Relaxed structures from a DFT study of cyclo[CH(O)CH2CH2CHCHCH2CH2CH] adsorbed on Pt(111)

They can include metastable forms and reference structures, such as a clean host or a free molecule. Learned potentials proposed many of the starting structures, and made any amorphous part.

A slab (C8H12OPt76), relaxed in rev-vdW-DF2 with the first 38 atoms held:
97
Lattice="12.1874 0 0 -6.0937 10.5546 0 0 0 25" pbc="T T F"
Pt 0 0 6
Pt 4.811 0.555 6
Pt 9.622 1.111 6
Pt 2.245 1.667 6
Pt 7.056 2.222 6
Pt -0.321 2.777 6
Pt 4.49 3.333 6
Pt 9.301 3.889 6
Pt 1.924 4.444 6
Pt 6.735 5 6
Pt -0.641 5.555 6
Pt 4.169 6.111 6
Pt -3.207 6.666 6
Pt 1.604 7.222 6
Pt 6.414 7.777 6
Pt -0.962 8.333 6
Pt 3.849 8.888 6
Pt -3.528 9.444 6
Pt 1.283 9.999 6
Pt 3.207 0.37 8.283
Pt 8.018 0.926 8.283
Pt 0.641 1.481 8.283
Pt 5.452 2.037 8.283
Pt 10.263 2.592 8.283
Pt 2.886 3.148 8.283
Pt 7.697 3.703 8.283
Pt 0.321 4.259 8.283
Pt 5.132 4.814 8.283
Pt -2.245 5.37 8.283
Pt 2.566 5.925 8.283
Pt 7.377 6.481 8.283
Pt 0 7.036 8.283
Pt 4.811 7.592 8.283
Pt -2.566 8.147 8.283
Pt 2.245 8.703 8.283
Pt -5.132 9.258 8.283
Pt -0.321 9.814 8.283
Pt 4.49 10.369 8.283
Pt 6.413 0.728 10.527
Pt 11.25 1.27 10.544
Pt 3.835 1.847 10.534
Pt 8.655 2.403 10.511
Pt 1.286 2.962 10.529
Pt 6.083 3.517 10.525
Pt -1.28 4.069 10.528
Pt 3.533 4.645 10.534
Pt 8.335 5.182 10.519
Pt 0.977 5.751 10.538
Pt -1.599 6.853 10.522
Pt 0.649 8.517 10.53
Pt 1.583 0.154 10.648
Pt 5.782 6.326 10.565
Pt 3.234 7.441 10.59
Pt -4.183 7.97 10.575
Pt 5.461 9.063 10.61
Pt -1.958 9.626 10.568
Pt 2.911 10.161 10.559
Pt 4.81 0.576 12.812
Pt 9.582 1.169 12.759
Pt 2.235 1.702 12.836
Pt 7.045 2.229 12.819
Pt -0.316 2.802 12.809
Pt 4.488 3.337 12.83
Pt 9.303 3.9 12.819
Pt 1.923 4.455 12.833
Pt 6.731 4.986 12.798
Pt -0.628 5.565 12.821
Pt 4.166 6.101 12.83
Pt -3.179 6.636 12.779
Pt 1.621 7.233 12.84
Pt -0.931 8.333 12.806
Pt 1.28 10.008 12.822
Pt -3.565 9.45 12.948
Pt 12.125 0.012 13.019
Pt 6.431 7.779 13.009
Pt 3.867 8.892 13.05
H 10.791 0.95 14.943
O -3.421 9.196 14.919
H 7.403 6.614 14.987
C 5.258 10.552 15.002
C 6.828 7.558 15.055
C 4.252 9.439 15.073
H 5.109 6.343 15.307
H 3.255 9.874 15.265
H 0.994 0.933 15.578
C -4.404 8.573 15.723
C 5.552 7.22 15.814
C 0.279 0.22 16.022
H 3.481 7.718 16.046
C 4.437 8.266 16.018
H -3.811 7.925 16.413
C -5.044 9.614 16.645
H 5.852 6.846 16.816
H -0.191 0.778 16.857
H 4.536 8.721 17.023
H -4.214 10.06 17.22
H 6.527 9.079 17.383

A slab (C8H12OPt76), relaxed in rev-vdW-DF2 with the first 38 atoms held:
97
Lattice="12.1874 0 0 -6.0937 10.5546 0 0 0 25" pbc="T T F"
Pt 0 0 6
Pt 4.811 0.555 6
Pt 9.622 1.111 6
Pt 2.245 1.667 6
Pt 7.056 2.222 6
Pt -0.321 2.777 6
Pt 4.49 3.333 6
Pt 9.301 3.889 6
Pt 1.924 4.444 6
Pt 6.735 5 6
Pt -0.641 5.555 6
Pt 4.169 6.111 6
Pt -3.207 6.666 6
Pt 1.604 7.222 6
Pt 6.414 7.777 6
Pt -0.962 8.333 6
Pt 3.849 8.888 6
Pt -3.528 9.444 6
Pt 1.283 9.999 6
Pt 3.207 0.37 8.283
Pt 8.018 0.926 8.283
Pt 0.641 1.481 8.283
Pt 5.452 2.037 8.283
Pt 10.263 2.592 8.283
Pt 2.886 3.148 8.283
Pt 7.697 3.703 8.283
Pt 0.321 4.259 8.283
Pt 5.132 4.814 8.283
Pt -2.245 5.37 8.283
Pt 2.566 5.925 8.283
Pt 7.377 6.481 8.283
Pt 0 7.036 8.283
Pt 4.811 7.592 8.283
Pt -2.566 8.147 8.283
Pt 2.245 8.703 8.283
Pt -5.132 9.258 8.283
Pt -0.321 9.814 8.283
Pt 4.49 10.369 8.283
Pt 1.604 0.202 10.522
Pt 8.665 2.427 10.533
Pt 1.297 2.965 10.524
Pt -1.261 4.104 10.527
Pt 3.556 4.616 10.528
Pt 8.35 5.215 10.524
Pt 0.976 5.742 10.527
Pt 5.78 6.294 10.531
Pt 3.209 7.408 10.526
Pt -4.162 7.971 10.524
Pt 5.461 9.086 10.519
Pt 6.426 0.728 10.604
Pt 11.187 1.307 10.595
Pt 3.882 1.827 10.568
Pt 6.131 3.479 10.606
Pt -1.573 6.904 10.591
Pt 0.632 8.53 10.579
Pt -1.902 9.632 10.562
Pt 2.871 10.199 10.557
Pt 0.034 0.038 12.835
Pt 2.262 1.705 12.821
Pt -0.266 2.846 12.835
Pt 4.496 3.369 12.843
Pt 9.355 4.012 12.779
Pt 1.963 4.466 12.828
Pt 6.761 5.066 12.838
Pt -0.605 5.612 12.847
Pt 4.204 6.125 12.829
Pt -3.183 6.728 12.842
Pt 1.629 7.197 12.806
Pt 6.437 7.807 12.825
Pt 3.917 8.893 12.77
Pt -3.55 9.474 12.781
Pt 9.694 1.218 12.871
Pt 7.066 2.298 12.893
Pt 1.308 9.914 12.913
Pt 4.835 0.563 12.953
Pt -0.967 8.398 13.097
O 8.331 1.733 14.532
H 3.004 9.612 14.772
C 1.924 9.865 14.905
C 4.697 0.083 15.004
H 3.612 0.267 15.085
C -1.165 9.155 15.095
H 1.671 7.789 15.216
H -2.13 8.66 15.298
H 5.199 2.112 15.385
C 8.014 0.716 15.494
C 1.371 8.721 15.74
C 5.375 1.141 15.878
C -0.127 8.615 16.061
H 8.889 0.75 16.183
H -0.346 7.549 16.227
C 6.824 1.085 16.381
H 1.933 8.7 16.696
H 4.757 1.194 16.798
H 7.047 2.079 16.803
H -0.336 9.112 17.029
H 6.887 0.386 17.232

A slab (C8H12OPt76), relaxed in rev-vdW-DF2 with the first 38 atoms held:
97
Lattice="12.1874 0 0 -6.0937 10.5546 0 0 0 25" pbc="T T F"
Pt 0 0 6
Pt 4.811 0.555 6
Pt 9.622 1.111 6
Pt 2.245 1.667 6
Pt 7.056 2.222 6
Pt -0.321 2.777 6
Pt 4.49 3.333 6
Pt 9.301 3.889 6
Pt 1.924 4.444 6
Pt 6.735 5 6
Pt -0.641 5.555 6
Pt 4.169 6.111 6
Pt -3.207 6.666 6
Pt 1.604 7.222 6
Pt 6.414 7.777 6
Pt -0.962 8.333 6
Pt 3.849 8.888 6
Pt -3.528 9.444 6
Pt 1.283 9.999 6
Pt 3.207 0.37 8.283
Pt 8.018 0.926 8.283
Pt 0.641 1.481 8.283
Pt 5.452 2.037 8.283
Pt 10.263 2.592 8.283
Pt 2.886 3.148 8.283
Pt 7.697 3.703 8.283
Pt 0.321 4.259 8.283
Pt 5.132 4.814 8.283
Pt -2.245 5.37 8.283
Pt 2.566 5.925 8.283
Pt 7.377 6.481 8.283
Pt 0 7.036 8.283
Pt 4.811 7.592 8.283
Pt -2.566 8.147 8.283
Pt 2.245 8.703 8.283
Pt -5.132 9.258 8.283
Pt -0.321 9.814 8.283
Pt 4.49 10.369 8.283
Pt 6.428 0.737 10.532
Pt 8.68 2.398 10.527
Pt 6.097 3.511 10.52
Pt -1.267 4.052 10.534
Pt 8.345 5.178 10.531
Pt 0.97 5.729 10.536
Pt 5.772 6.285 10.527
Pt -1.606 6.857 10.514
Pt 3.226 7.404 10.529
Pt -4.167 7.962 10.524
Pt 0.656 8.514 10.531
Pt -1.919 9.631 10.523
Pt 2.912 10.184 10.529
Pt 1.584 0.188 10.647
Pt 3.839 1.83 10.562
Pt 1.308 2.944 10.554
Pt 3.497 4.619 10.6
Pt 5.478 9.104 10.572
Pt 11.281 1.303 10.664
Pt 4.878 0.525 12.832
Pt 9.596 1.109 12.815
Pt 7.088 2.22 12.832
Pt 4.584 3.311 12.817
Pt 9.323 3.888 12.819
Pt 6.768 4.983 12.834
Pt -0.669 5.62 12.762
Pt 4.213 6.115 12.843
Pt -3.197 6.649 12.832
Pt 1.63 7.217 12.814
Pt 6.44 7.733 12.8
Pt -0.911 8.332 12.832
Pt 3.867 8.87 12.807
Pt -3.449 9.385 12.8
Pt 1.32 9.994 12.83
Pt -0.274 2.744 12.865
Pt 2.021 4.419 12.878
Pt 2.33 1.599 12.976
Pt -6.042 10.538 13.184
O 0.729 3.75 14.491
C 2.434 1.99 15.026
H 3.372 2.578 15.037
H 10.673 2.171 15.238
H 6.295 8.855 15.213
H -3.63 9.305 15.249
H 4.48 10.221 15.212
C 11.522 0.215 15.278
C -5.625 9.921 15.258
C 1.342 2.96 15.523
H 3.746 0.478 15.737
C -4.23 10.045 15.821
C 2.701 0.782 15.914
C -0.886 1.564 15.912
H 1.887 3.711 16.134
C 0.261 2.407 16.459
H 10.636 1.352 16.773
H -4.295 9.602 16.837
H -0.206 3.284 16.936
H 2.681 1.149 16.959
H 0.773 1.864 17.269

A slab (C8H12OPt76), relaxed in rev-vdW-DF2 with the first 38 atoms held:
97
Lattice="12.1874 0 0 -6.0937 10.5546 0 0 0 25" pbc="T T F"
Pt 0 0 6
Pt 4.811 0.555 6
Pt 9.622 1.111 6
Pt 2.245 1.667 6
Pt 7.056 2.222 6
Pt -0.321 2.777 6
Pt 4.49 3.333 6
Pt 9.301 3.889 6
Pt 1.924 4.444 6
Pt 6.735 5 6
Pt -0.641 5.555 6
Pt 4.169 6.111 6
Pt -3.207 6.666 6
Pt 1.604 7.222 6
Pt 6.414 7.777 6
Pt -0.962 8.333 6
Pt 3.849 8.888 6
Pt -3.528 9.444 6
Pt 1.283 9.999 6
Pt 3.207 0.37 8.283
Pt 8.018 0.926 8.283
Pt 0.641 1.481 8.283
Pt 5.452 2.037 8.283
Pt 10.263 2.592 8.283
Pt 2.886 3.148 8.283
Pt 7.697 3.703 8.283
Pt 0.321 4.259 8.283
Pt 5.132 4.814 8.283
Pt -2.245 5.37 8.283
Pt 2.566 5.925 8.283
Pt 7.377 6.481 8.283
Pt 0 7.036 8.283
Pt 4.811 7.592 8.283
Pt -2.566 8.147 8.283
Pt 2.245 8.703 8.283
Pt -5.132 9.258 8.283
Pt -0.321 9.814 8.283
Pt 4.49 10.369 8.283
Pt 11.234 1.295 10.534
Pt 8.667 2.406 10.524
Pt 6.098 3.518 10.541
Pt -1.261 4.073 10.531
Pt 8.352 5.193 10.52
Pt 0.974 5.736 10.524
Pt -1.592 6.868 10.532
Pt -4.161 7.971 10.521
Pt 0.646 8.525 10.529
Pt 5.459 9.083 10.534
Pt 2.877 10.183 10.535
Pt 1.63 0.211 10.562
Pt 6.382 0.743 10.585
Pt 3.866 1.873 10.604
Pt 1.315 2.937 10.565
Pt 3.553 4.618 10.575
Pt 5.751 6.305 10.584
Pt 3.223 7.385 10.584
Pt -1.908 9.665 10.565
Pt 0.022 0.022 12.828
Pt 9.659 1.126 12.83
Pt 7.137 2.211 12.798
Pt -0.307 2.789 12.827
Pt 9.346 3.903 12.826
Pt 1.892 4.479 12.772
Pt 6.83 5.035 12.777
Pt -0.645 5.583 12.829
Pt -3.174 6.689 12.829
Pt 1.581 7.272 12.821
Pt 6.439 7.817 12.822
Pt -0.95 8.361 12.836
Pt 3.863 8.928 12.825
Pt -3.518 9.428 12.799
Pt 1.29 10.014 12.841
Pt 4.587 3.342 12.947
Pt 2.286 1.705 13.005
Pt 4.159 6.137 12.962
Pt 4.792 0.589 13.061
H 2.106 4.322 14.745
H 5.978 4.548 14.768
C 5.156 3.798 14.911
O 4.026 5.936 14.973
C 4.106 0.795 15.077
C 2.738 1.432 15.057
H 6.762 2.435 15.092
H 1.993 0.638 15.232
H -2.104 10.27 15.271
C 4.073 4.644 15.565
C 5.846 2.681 15.679
C 2.655 4.067 15.699
C 5.153 1.358 16.016
C 2.389 2.591 16.006
H 5.941 0.6 16.146
H 1.3 2.526 16.16
H 2.129 4.672 16.455
H 6.231 3.126 16.619
H 4.44 4.835 16.604
H 4.662 1.446 17.006
H 2.837 2.346 16.99

A slab (C8H12OPt76), relaxed in rev-vdW-DF2 with the first 38 atoms held:
97
Lattice="12.1874 0 0 -6.0937 10.5546 0 0 0 25" pbc="T T F"
Pt 0 0 6
Pt 4.811 0.555 6
Pt 9.622 1.111 6
Pt 2.245 1.667 6
Pt 7.056 2.222 6
Pt -0.321 2.777 6
Pt 4.49 3.333 6
Pt 9.301 3.889 6
Pt 1.924 4.444 6
Pt 6.735 5 6
Pt -0.641 5.555 6
Pt 4.169 6.111 6
Pt -3.207 6.666 6
Pt 1.604 7.222 6
Pt 6.414 7.777 6
Pt -0.962 8.333 6
Pt 3.849 8.888 6
Pt -3.528 9.444 6
Pt 1.283 9.999 6
Pt 3.207 0.37 8.283
Pt 8.018 0.926 8.283
Pt 0.641 1.481 8.283
Pt 5.452 2.037 8.283
Pt 10.263 2.592 8.283
Pt 2.886 3.148 8.283
Pt 7.697 3.703 8.283
Pt 0.321 4.259 8.283
Pt 5.132 4.814 8.283
Pt -2.245 5.37 8.283
Pt 2.566 5.925 8.283
Pt 7.377 6.481 8.283
Pt 0 7.036 8.283
Pt 4.811 7.592 8.283
Pt -2.566 8.147 8.283
Pt 2.245 8.703 8.283
Pt -5.132 9.258 8.283
Pt -0.321 9.814 8.283
Pt 4.49 10.369 8.283
Pt 11.245 1.292 10.519
Pt 8.662 2.402 10.522
Pt 6.088 3.522 10.532
Pt -1.27 4.067 10.524
Pt 3.532 4.63 10.532
Pt 8.339 5.186 10.517
Pt 0.97 5.732 10.533
Pt 5.788 6.309 10.536
Pt -1.606 6.857 10.537
Pt 3.208 7.41 10.523
Pt 5.468 9.066 10.521
Pt 2.886 10.182 10.518
Pt 1.651 0.177 10.604
Pt 6.384 0.738 10.553
Pt 3.843 1.837 10.612
Pt 1.318 2.931 10.571
Pt -4.139 8.013 10.599
Pt 0.599 8.512 10.582
Pt -1.955 9.642 10.633
Pt 12.173 0.008 12.757
Pt 9.648 1.136 12.818
Pt 7.088 2.255 12.804
Pt -0.307 2.8 12.816
Pt 4.509 3.382 12.828
Pt 9.318 3.884 12.822
Pt 1.939 4.471 12.838
Pt 6.739 5.019 12.83
Pt -0.627 5.557 12.808
Pt 4.18 6.131 12.833
Pt -3.223 6.615 12.779
Pt 1.665 7.224 12.829
Pt 6.429 7.779 12.839
Pt -0.853 8.368 12.833
Pt 3.87 8.899 12.819
Pt 1.361 10.033 12.804
Pt 4.847 0.614 12.963
Pt 2.261 1.732 13.046
Pt -3.652 9.565 13.339
O -2.008 8.663 14.53
C 5.065 0.39 15.039
H 6.167 0.427 15.103
C 2.025 1.324 15.103
H -5.441 10.252 15.054
C -4.35 10.405 15.163
H 1.08 1.874 15.261
H 5.034 2.491 15.289
C -1.446 9.531 15.533
C 4.58 1.621 15.8
H -0.511 9.026 15.84
C 3.082 1.915 16.014
H 2.954 3.009 16.002
H -4.26 8.531 16.15
C -3.898 9.553 16.34
C -2.411 9.494 16.72
H 5.066 1.606 16.797
H 2.794 1.6 17.037
H -4.468 9.913 17.219
H -2.245 8.55 17.261
H -2.138 10.298 17.419
